## MgRhZn, (001)-oriented film, thickness: approx. 14 Å, indexing: ordered cell
mBEEF results
density of states within about 0.2 eV of the Fermi energy: 0.442 states/eV per atom

## cubic PdHg (P2$_1$3), (1 1 0) face, 11.0 Å thick layer
hybrid DFT (HSE06) results
density of states within about 0.2 eV of the Fermi energy: 0.284 states/eV per atom

## trigonal Ta$_2$NbC$_3$ (P-3m1), (10-10) face, 10.9 Å thick layer
optB88-vdW results
density of states within about 0.2 eV of the Fermi energy: 0.416 states/eV per atom

## hexagonal ZrSeTe (P6$_3$mc), nanosheet, 3-layer slab
DFT-LDA results
density of states within about 0.2 eV of the Fermi energy: 0.240 states/eV per atom

## BaAg$_3$In, (100)-oriented film, about 8 Å thick, with gold in place of the outermost silver
DFT (r2SCAN) results
density of states within about 0.2 eV of the Fermi energy: 0.462 states/eV per atom

## tetragonal TaPd$_5$Zn$_4$ (P4/mmm)
vdW-DF2 results
density of states within about 0.2 eV of the Fermi energy: 0.336 states/eV per atom

## orthorhombic NiCuAl (Cmcm), (0 0 1) face, 9.5 Å thick layer
DFT (r2SCAN) results
density of states within about 0.2 eV of the Fermi energy: 0.415 states/eV per atom

## tetragonal Ta$_5$Cu$_4$Ge$_4$ (I4/m), (1 0 1) face, 10.3 Å thick layer
DFT (PBEsol) results
density of states within about 0.2 eV of the Fermi energy: 0.481 states/eV per atom